α-Al2O3 (space group R-3c), Ca on Al's site, charge +2, spin 3/2, about C3 symmetry, nucleus: O with 4 Al at 1.85 to 1.99 Å, 2.65 Å from the atom with the most spin, mean of 3 alike
functional: r²SCAN on HSE06 geometries
remark: the ground state is unsure
e²qQ/h for ¹⁷O: 1.89 MHz
Voronoi spin population of the atom: 0.032 electrons

quartz (SiO2) (space group P3221), Os on the Si site (Os(Si)), charge +2, spin 1, about C2 symmetry, nucleus: O with 2 Si at 1.59 to 1.64 Å, 3.52 Å from the atom with the most spin, mean of 2 alike
functional: r²SCAN on HSE06 geometries
remark: the ground state is unsure
e²qQ/h for ¹⁷O: -4.96 MHz
Voronoi spin population of the atom: 0.004 electrons

monoclinic ZrO2 (space group P21/c), W on Zr's site, charge -1, spin 3/2, about C1 symmetry, nucleus: O with 3 Zr at 2.13 to 2.28 Å and 1 W at 2.20 Å, 2.2 Å from the atom with the most spin
functional: r²SCAN on HSE06 geometries
e²qQ/h for ¹⁷O: -1.17 MHz
Voronoi spin population of the atom: 0.078 electrons

baddeleyite-type HfO2, La on the Hf site adjacent to a Cu interstitial defect (La(Hf)–Cu(i)), charge +1, spin 1/2, about C1 symmetry, nucleus: O with 1 Cu at 1.92 Å and 3 Hf at 2.13 to 2.21 Å, 1.92 Å from the atom with the most spin
functional: r²SCAN on HSE06 geometries
e²qQ/h for ¹⁷O: -3.48 MHz
Voronoi spin population of the atom: 0.108 electrons

rutile GeO2 (space group P42/mnm), N on the O site adjacent to N on the O site (N(O)–N(O)), charge 0, spin 1, about C2h symmetry, nucleus: O with 3 Ge at 1.88 to 1.91 Å, 2.68 Å from the atom with the most spin, mean of 4 alike
functional: r²SCAN on HSE06 geometries
e²qQ/h for ¹⁷O: 7.32 MHz
Voronoi spin population of the atom: 0.035 electrons

β-Ga2O3 (space group C2/m), Li on Ga's site next to a vacancy of O, charge -1, spin 1/2, on the O site with 3 Ga at a mean 1.91 Å and the Ga site with 6 O at a mean 2.00 Å, about C1 symmetry, nucleus: O with 3 Ga at 1.84 to 1.95 Å, 3.53 Å from the atom with the most spin
functional: r²SCAN on HSE06 geometries
remark: this charge is never the stable one
e²qQ/h for ¹⁷O: 5.68 MHz
Voronoi spin population of the atom: 0.018 electrons

ordered Hf0.5Zr0.5O2 (space group Pc), Y on the Zr site adjacent to a H interstitial defect (Y(Zr)–H(i)), polar orthorhombic phase, Hf and Zr in alternate (001) planes, charge -1, spin 1/2, about C1 symmetry, nucleus: O with 2 Hf at 2.13 to 2.28 Å and 2 Zr at 2.14 to 2.21 Å, 2.21 Å from the atom with the most spin
functional: PBEsol on HSE06 geometries
remark: this charge is never the stable one; the sign means little, as η is near 1
e²qQ/h for ¹⁷O: 1.11 MHz

bixbyite In2O3, Be on the In site (Be(In)), charge 0, spin 1/2, on the In site with 6 O at a mean 2.19 Å, about C1 symmetry, nucleus: O with 4 In at 2.16 to 2.28 Å, 2.62 Å from the atom with the most spin
functional: r²SCAN on HSE06 geometries
remark: a lower, rearranged state exists
e²qQ/h for ¹⁷O: -1.37 MHz
Voronoi spin population of the atom: 0.126 electrons

zircon-type HfSiO4, Al on the Si site adjacent to F on the O site (Al(Si)–F(O)), charge -1, spin 1/2, about Cs symmetry, nucleus: O with 1 Si at 1.60 Å and 2 Hf at 2.18 to 2.19 Å, 2.18 Å from the atom with the most spin, mean of 2 alike
functional: DD-PBE0 on HSE06 geometries
remark: this charge is never the stable one; the sign means little, as η is near 1
e²qQ/h for ¹⁷O: 2.74 MHz

hexagonal La2O3 (space group P-3m1), Co on the La site (Co(La)), charge +2, spin 3, about Cs symmetry, nucleus: O with 1 Co at 1.79 Å and 3 La at 2.60 to 2.77 Å, 1.79 Å from the atom with the most spin, mean of 2 alike
functional: r²SCAN on HSE06 geometries
remark: a lower, rearranged state exists
e²qQ/h for ¹⁷O: 2.17 MHz
Voronoi spin population of the atom: 0.489 electrons

MgO (space group Fm-3m), Na on the Mg site adjacent to Ti on the Mg site (Na(Mg)–Ti(Mg)), charge 0, spin 1/2, about Cs symmetry, nucleus: O with 5 Mg at 2.11 to 2.13 Å and 1 Ti at 2.12 Å, 2.12 Å from the atom with the most spin
functional: r²SCAN on HSE06 geometries
e²qQ/h for ¹⁷O: -0.68 MHz
Voronoi spin population of the atom: 0.025 electrons

rutile TiO2, Pt on the Ti site (Pt(Ti)), charge +2, spin 1, about C1 symmetry, nucleus: O with 3 Ti at 1.91 to 2.00 Å, 2.77 Å from the atom with the most spin, mean of 2 alike
functional: HSE06
remark: the sign means little, as η is near 1
e²qQ/h for ¹⁷O: 1.46 MHz
quadrupolar asymmetry parameter ηQ: 0.90